DFT results

BEEF-vdW on rev-vdW-DF2 geometries predicts that an ordered monolayer of the thiol C11H24S (R-SH → RS* + ½ H2, R = undecyl) on pristine (100) facet of Cu (2-molecule cell, 5.26 molecules/nm²) (remark: this kind of calculation missed its lab check; without the metal adatoms that real thiolates bind; such changes were mostly too negative) has a change in work function on coating of -1.40 eV.
rev-vdW-DF2 predicts that an ordered monolayer of the amine C8H19N (R-NH2 → RNH2*, R = octyl) on pristine (0001) facet of Co (1-molecule cell, 4.76 molecules/nm²) (remark: this kind of calculation missed its lab check; such changes were mostly too negative) has a change in work function on coating of -2.98 eV.
BEEF-vdW on rev-vdW-DF2 geometries predicts that an ordered monolayer of the thiol C11H24S (R-SH → RS* + H*, R = undecyl, H* on a surface anion) on bare (111) surface of Cu2O (3-molecule cell, 4.84 molecules/nm²) (remark: this kind of calculation missed its lab check; such changes were mostly too negative; a non-stoichiometric surface may be more stable; the molecules pull a cation off the surface, and may etch it) has a change in work function on coating (the step in the vacuum level, with no band bending) of -1.53 eV.
BEEF-vdW on rev-vdW-DF2 geometries gives an ordered monolayer of the thiol C2H6S (R-SH → RS* + H*, R = ethyl, H* on a surface anion) on bare (101) surface of anatase TiO2 (2-molecule cell, 3.45 molecules/nm²) (remark: this kind of calculation missed its lab check; such changes were mostly too negative; protons moved, so the layer isn't quite the equation's product) a change in work function on coating (the step in the vacuum level, with no band bending) of -1.54 eV.
optB88-vdW on rev-vdW-DF2 geometries predicts that an ordered monolayer of the phosphonic acid C10H6F17O3P (R-PO(OH)2 → RPO3H* + ½ H2, R = 1H,1H,2H,2H-perfluorodecyl) on pristine (110) facet of W (1-molecule cell, 2.83 molecules/nm²) (remark: this kind of calculation missed its lab check; such changes were mostly too negative; noisy by about 0.05 eV) has a change in work function on coating of -1.77 eV.
rev-vdW-DF2 gives an ordered monolayer of the thiol C18H38S (R-SH → RS* + H*, R = octadecyl, H* on a surface anion) on bare monoclinic WO3(001) (3.69 molecules per nm², 2 per cell) (remark: this kind of calculation missed its lab check; such changes were mostly too negative; protons moved, so the layer isn't quite the equation's product) a change in work function on coating (the step in the vacuum level, with no band bending) of -1.84 eV.
BEEF-vdW on rev-vdW-DF2 geometries gives an ordered monolayer of the alkyne C10H18 (R-C≡CH → RCC* + ½ H2, R = octyl) on pristine (110) facet of Mo (1-molecule cell, 4.77 molecules/nm²) (remark: this kind of calculation missed its lab check; such changes were mostly too negative) a change in work function on coating of -0.75 eV.
BEEF-vdW on rev-vdW-DF2 geometries predicts that an ordered monolayer of the alcohol C10H5F17O (R-OH → RO* + H*, R = 1H,1H,2H,2H-perfluorodecyl, H* on a surface anion) on pristine m-HfO2(-111) (3-molecule cell, 3.44 molecules/nm²) (remark: this kind of calculation missed its lab check; such changes were mostly too negative; protons moved, so the layer isn't quite the equation's product) has a change in work function on coating (the step in the vacuum level, with no band bending) of 0.18 eV.
rev-vdW-DF2 predicts that an ordered monolayer of the amine C6H7N (R-NH2 → RNH2*, R = phenyl) on bare (0001) surface of α-Al2O3 (1-molecule cell, 2.56 molecules/nm²) (remark: this kind of calculation missed its lab check; such changes were mostly too negative) has a change in work function on coating (the step in the vacuum level, with no band bending) of -1.24 eV.
optB88-vdW on rev-vdW-DF2 geometries predicts that an ordered monolayer of the carboxylic acid C9H18O2 (R-COOH → RCOO* + ½ H2, R = octyl) on bare (100) surface of TiN (2-molecule cell, 3.2 molecules/nm²) (remark: this kind of calculation missed its lab check; such changes were mostly too negative; noisy by about 0.05 eV) has a change in work function on coating of 0.21 eV.
r2SCAN+rVV10 on rev-vdW-DF2 geometries predicts that an ordered monolayer of the phosphonic acid C8H19O3P (R-PO(OH)2 → RPO3* + H2, R = octyl) on pristine (0001) facet of Ru (1-molecule cell, 3.17 molecules/nm²) (remark: this kind of calculation missed its lab check; such changes were mostly too negative) has a change in work function on coating of -0.90 eV.
r2SCAN+rVV10 on rev-vdW-DF2 geometries gives an ordered monolayer of the phosphonic acid C18H39O3P (R-PO(OH)2 → RPO3H* + H*, R = octadecyl, H* on a surface anion) on pristine m-ZrO2(-111) (2-molecule cell, 4.51 molecules/nm²) (remark: this kind of calculation missed its lab check; such changes were mostly too negative; a proton has passed between the heads, so the equation gives their average form) a change in work function on coating (the step in the vacuum level, with no band bending) of -0.99 eV.
optB88-vdW on rev-vdW-DF2 geometries gives an ordered monolayer of the phosphonic acid C12H27O3P (R-PO(OH)2 → RPO3H* + H*, R = dodecyl, H* on a surface anion) on bare wurtzite ZnO(10-10) (3.98 molecules per nm², 2 per cell) (remark: this kind of calculation missed its lab check; such changes were mostly too negative; a proton has passed between the heads, so the equation gives their average form) a change in work function on coating (the step in the vacuum level, with no band bending) of -0.10 eV.
r2SCAN+rVV10 on rev-vdW-DF2 geometries predicts that an ordered monolayer of the alkene C4H8 (Si-H* + R-CH=CH2 → Si-CH2CH2R*, R = ethyl) on Si(111) surface whose outermost atoms are each bonded to one terminal H (2-molecule cell, 3.91 molecules/nm²) (remark: this kind of calculation missed its lab check; such changes were mostly too negative) has a change in work function on coating (the step in the vacuum level, with no band bending) of -0.73 eV.